Simulation summary

1. ZrAuZn2 in F-43m: r2SCAN+rVV10+SOC volume per atom 17 Å^3/atom
2. ordered In0.75Ga0.25Te(11-20) surface in R-3m, 8.6 Å thick: PET-MAD-S 1.6 (machine-learned potential) specific surface energy 0.2 J/m2
3. Pt5MoV4(110) surface in P4/mmm, 3.8 Å thick: PBEsol average DOS within approximately ±0.2 eV of the Fermi level 1.166 states/eV per atom
4. Cd2Rb2OSe2(010) surface in C2/m, 6.4 Å thick: HSE06 ionization potential 5.0 eV
5. Co3RhLa2As4 in C222, manganese-for-cobalt substitution (5-fold site), sublattice concentration 1/9: r2SCAN average DOS within approximately ±0.4 eV of the Fermi level 0.558 states/eV per atom, spin polarization near the Fermi level -4.26 %, total magnetization of the cell 7.208 Bohr magnetons, highest spin moment of any atom 3.603 Bohr magnetons
6. Al2AgPtTi2(11-20) surface in P-6m2, 8.8 Å thick: PBEsol work function Φ 4.7 eV
7. GdSeO3Cl(010) surface in Pnma, 7.0 Å thick: PBEsol ionization potential 7.2 eV
8. WNb2TaC4 in R3m: r2SCAN+SOC average DOS within approximately ±0.2 eV of the Fermi level 0.337 states/eV per atom
9. GaRhFeZr(110) surface in F-43m, 8.6 Å thick: PBEsol magnetic moment 0.2 μB per atom
10. Al5InSb6 in P3m1, neutral aluminum self-interstitial, cell size N_atoms = 48: r2SCAN calculated max. energy gap near E_F 0.320 eV, calculated occupied-unoccupied gap 0.000 eV
11. K2As3 in Fmmm, Ba substituting for K (8-fold site), 1 in 12: PBEsol ΔE_sub -0.8 eV
12. C14 Be2W in P63/mmc, neutral W vacancy, 36-atom cell, Be-rich: HSE06 (remark: doubtful: it includes the strain energy of another functional's geometry) E_form 3.7 eV
13. ScOF in P4_12_12, chlorine-for-oxygen substitution, dopant: Cl, 12.5%: rev-vdW-DF2 total magnetization of the cell 1 Bohr magnetons, highest spin moment of any atom 0.329 Bohr magnetons
14. IrTiSr in P4/nmm: PBEsol average DOS within approximately ±0.4 eV of the Fermi level 0.923 states/eV per atom
15. Sn2Ge3SeTe4 in Cm, neutral missing tellurium atom (site 3 of 4), 30-atom cell, μ_i = μ_i(pure element): rev-vdW-DF2 (remark: doubtful: it includes the strain energy of another functional's geometry) E_form 1.9 eV
16. AlAgCoTi in P4mm, neutral missing cobalt atom, cell size N_atoms = 32: PBEsol+DMFT largest long-lived d-shell local moment in the paramagnetic state 0.371 Bohr magnetons, highest instantaneous on-site magnetic moment of the d electrons 1.678 Bohr magnetons